Formula; Symmetry; System; Functional; Binding energy of the lowest Q = 0 exciton [eV]; EX (lowest bright state) [eV]; Index of refraction n at a wavelength of 589 nm accounting for electron-hole attraction; measured
tetragonal rubidium tetrachloromanganate(II); I4/mmm, no. 139; -; HSE06+BSE; 1.511; 5.052; 1.699; -
Li2O; Pnma; -0.75% uniaxial strain along [001]; HSE06+BSE; 0.960; 6.650; 1.806; unstrained Li2O (Fm-3m): refractive index 1.64 (at 590 nm)